DFT results

compound & space group & case & method & result & lab value \\
\hline
NiPt & P2/m & +2% strain applied along the [001] axis & hybrid DFT (HSE06) & net magnetization 0.68 μB per atom & unstrained NiPt (disordered, Fm-3m): saturation moment per atom 0.25 μB (disordered, vibrating sample magnetometer) \\
MoAu7 & P-6m2 & - & hybrid DFT (HSE06) & lowest zone-center optical phonon frequency (negative if imaginary) 50.24 cm⁻¹ & - \\
Rb2HfCl4Br2 & C2/m & - & PET-OMat-S (machine-learned potential) & mean atomic volume 34.0 Å³ per atom & - \\
ordered Ba0.5Sr0.25Ca0.25S & P-1 & - & hybrid DFT (HSE06) & E_form -2.25 eV/atom & - \\